Carbon in an interstitial position (C_i) in tetragonal intermetallic Y10Rh3Pd27 (space group #79) was studied in r²SCAN, where its binding energy of one added C atom equals 1.74 eV, its volume that one added C atom takes up equals 4.0 Å³ and its change of the cell's net moment with one C atom added equals -2.37 μB. Within r²SCAN, interstitial C in Ho6Ni16Si7 (space group Fm-3m) (remark: 4f moments left out) is found to have a binding energy of one added C atom of 0.18 eV, a volume that one added C atom takes up of 2.4 Å³ and a change of the cell's net moment with one C atom added of 0.00 μB. Carbon in an interstitial position (C_i) in cubic intermetallic ZrNi4Cd (space group #216) was studied in r²SCAN, where its binding energy of one added C atom equals -2.27 eV, its volume that one added C atom takes up equals 11.9 Å³ and its change of the cell's net moment with one C atom added equals 0.00 μB. Carbon in an interstitial position (C_i) in cubic intermetallic Zr6Pd16In7 (space group #225) was studied in r²SCAN, where its binding energy of one added C atom equals 1.51 eV, its volume that one added C atom takes up equals -1.3 Å³ and its change of the cell's net moment with one C atom added equals 0.00 μB. Within r²SCAN, carbon in an interstitial position (C_i) in tetragonal intermetallic Er20Ru5RhPt54 (space group #79) is found to have a binding energy of one added C atom of 2.10 eV and a volume that one added C atom takes up of 3.4 Å³. Within revTPSS, carbon in an interstitial position (C_i) in orthorhombic Ni4GeSi (space group #31) (remark: in a cell of 24 atoms) is found to have a binding energy of one added C atom of -2.58 eV and a volume that one added C atom takes up of 8.0 Å³. Within r²SCAN, carbon in an interstitial position (C_i) in tetragonal intermetallic CeRhPd6 (space group #123) is found to have a binding energy of one added C atom of 0.11 eV, a volume that one added C atom takes up of 7.5 Å³ and a change of the cell's net moment with one C atom added of -0.15 μB. Within r²SCAN, carbon in an interstitial position (C_i) in tetragonal magnesium nickel arsenide (MgNi4As2) (space group #136) is found to have a binding energy of one added C atom of -1.93 eV, a volume that one added C atom takes up of 12.9 Å³ and a change of the cell's net moment with one C atom added of 0.00 μB. Carbon in an interstitial position (C_i) in tetragonal magnesium nickel antimonide (MgNi4Sb2) (space group #140) was studied in r²SCAN, where its binding energy of one added C atom equals -1.28 eV, its volume that one added C atom takes up equals 7.1 Å³ and its change of the cell's net moment with one C atom added equals 0.00 μB. A carbon interstitial (C_i) in hexagonal tungsten carbide (W18C19) (space group #174) was studied in r²SCAN, where its binding energy of one added C atom equals 1.73 eV, its volume that one added C atom takes up equals -5.6 Å³ and its change of the cell's net moment with one C atom added equals 0.00 μB. Carbon in an interstitial position (C_i) in tetragonal lanthanum platinum boride (La2Pt5B2) (space group #123) was studied in LDA, where its binding energy of one added C atom equals 0.81 eV, its volume that one added C atom takes up equals 11.6 Å³ and its change of the cell's net moment with one C atom added equals 0.00 μB. Within r²SCAN, carbon in an interstitial position (C_i) in monoclinic platinum boride (Pt6B) (space group #15) is found to have a binding energy of one added C atom of -1.40 eV, a volume that one added C atom takes up of 11.5 Å³ and a change of the cell's net moment with one C atom added of 0.00 μB. Interstitial C in Ti3Ni20B6 (space group Fm-3m) was studied in r²SCAN (remark: in a cell of 29 atoms), where its binding energy of one added C atom equals -2.08 eV and its volume that one added C atom takes up equals 7.1 Å³. Within r²SCAN, carbon in an interstitial position (C_i) in hexagonal Ni6Ge2Si (space group #189) is found to have a binding energy of one added C atom of -3.08 eV, a volume that one added C atom takes up of 9.5 Å³ and a change of the cell's net moment with one C atom added of 0.00 μB. Carbon in an interstitial position (C_i) in cubic holmium nickel silicide (Ho3Ni6Si2) (space group #229) was studied in r²SCAN (remark: 4f moments left out), where its binding energy of one added C atom equals 0.42 eV, its volume that one added C atom takes up equals 0.8 Å³ and its change of the cell's net moment with one C atom added equals 0.00 μB.